{"formula": "MnPd5Bi", "sg": "P4/mmm", "case": "neutral Mn antisite on the Bi site (MnBi), supercell of 28 atoms", "xc": "PBEsol", "mean outward relaxation of the nearest neighbours around the defect [angstrom]": -0.059, "maximum atomic displacement in the host lattice [angstrom]": 0.061}
{"formula": "Ir3Ge", "sg": "I4/mcm", "case": "neutral vacant Ir site (VIr) (13-fold site), supercell of 32 atoms", "xc": "r²SCAN", "mean outward relaxation of the nearest neighbours around the defect [angstrom]": -0.061, "maximum atomic displacement in the host lattice [angstrom]": 0.338}
{"formula": "ordered Ga0.75Al0.25N", "sg": "I-42m", "case": "neutral Ga antisite on the Al site (GaAl), supercell of 32 atoms", "xc": "PBEsol", "mean outward relaxation of the nearest neighbours around the defect [angstrom]": 0.046, "maximum atomic displacement in the host lattice [angstrom]": 0.046}
{"formula": "Pb3S2Te", "sg": "P-1", "case": "neutral vacant Pb site (VPb) (next to 5 S and 1 Te), supercell of 24 atoms", "xc": "r²SCAN", "mean outward relaxation of the nearest neighbours around the defect [angstrom]": 0.134, "maximum atomic displacement in the host lattice [angstrom]": 0.504}